* monoclinic Bi8Cs2Se13 (P2_1/m): r²SCAN+rVV10 with the gap of HSE06, with independent particles thin-film extinction coefficient (k) at λ = 193 nm 1.34, optical constant n of the film at a wavelength of 193 nm 0.97
* NiAs-type SnCu (P6_3/mmc): r²SCAN, with independent particles thin-film extinction coefficient (k) at λ = 193 nm 2.02, optical constant n of the film at a wavelength of 193 nm 0.79
* monoclinic Na2AsTe3 (P2_1/c): r²SCAN+rVV10 with the gap of HSE06, with independent particles thin-film extinction coefficient (k) at λ = 193 nm 1.72, optical constant n of the film at a wavelength of 193 nm 1.62
* orthorhombic Bi2ZnSr (Cmcm): r²SCAN+rVV10, with independent particles thin-film extinction coefficient (k) at λ = 193 nm 1.97, optical constant n of the film at a wavelength of 193 nm 0.75, thickness for OD 3 at 193 nm 58 nm
* tetragonal Ir2Sc3 (I4/mmm): r²SCAN, with independent particles thin-film extinction coefficient (k) at λ = 193 nm 2.36, optical constant n of the film at a wavelength of 193 nm 1.23
* trigonal Pd2HgTe3 (P-3m1): r²SCAN+rVV10, with independent particles thin-film extinction coefficient (k) at λ = 193 nm 1.53, optical constant n of the film at a wavelength of 193 nm 1.41
* Ni6Si2B (P-62m): r²SCAN, with independent particles thin-film extinction coefficient (k) at λ = 193 nm 2.12, optical constant n of the film at a wavelength of 193 nm 2.13
* rhombohedral IrPr6O12 (R-3): r²SCAN with the gap of HSE06, with independent particles thin-film extinction coefficient (k) at λ = 193 nm 0.62, optical constant n of the film at a wavelength of 193 nm 2.61
* Sc4Ag3Zn (P4/mmm): r²SCAN, with independent particles thin-film extinction coefficient (k) at λ = 193 nm 2.35, optical constant n of the film at a wavelength of 193 nm 1.89
* B2 CoAl (Pm-3m): r²SCAN, with independent particles thin-film extinction coefficient (k) at λ = 193 nm 2.01, optical constant n of the film at a wavelength of 193 nm 2.47, thickness for OD 3 at 193 nm 51 nm
* cubic ZnPo (F-43m): r²SCAN with the gap of HSE06, with independent particles thin-film extinction coefficient (k) at λ = 193 nm 2.27, optical constant n of the film at a wavelength of 193 nm 1.71
* tetragonal AlFeMg2PO3 (P4/nmm): r²SCAN, with independent particles thin-film extinction coefficient (k) at λ = 193 nm 1.07, optical constant n of the film at a wavelength of 193 nm 1.89, thickness for OD 3 at 193 nm 99 nm
* In5Bi2Te (I4/mcm): r²SCAN+rVV10, with independent particles thin-film extinction coefficient (k) at λ = 193 nm 1.92, optical constant n of the film at a wavelength of 193 nm 0.47
* BiSn4Te3 (I4/mmm): r²SCAN+rVV10, with independent particles thin-film extinction coefficient (k) at λ = 193 nm 1.86, optical constant n of the film at a wavelength of 193 nm 1.51, thickness for OD 3 at 193 nm 59 nm
* popovite (Cu5O10As2): r²SCAN+U with the gap of HSE06, with independent particles thin-film extinction coefficient (k) at λ = 193 nm 0.48, optical constant n of the film at a wavelength of 193 nm 1.97
* rhombohedral TaLuC2 (R-3m): r²SCAN, with independent particles thin-film extinction coefficient (k) at λ = 193 nm 1.89, optical constant n of the film at a wavelength of 193 nm 2.29, thickness for OD 3 at 193 nm 55 nm